With optPBE-vdW, we obtain for Nb12Cu3Pb (space group Fm-3) (remark: doubtful: it includes the strain energy of another functional's geometry) a Nb3Cu–Nb3Pb mixing energy (Pm-3n endmembers as reference) of 27.59 meV/atom.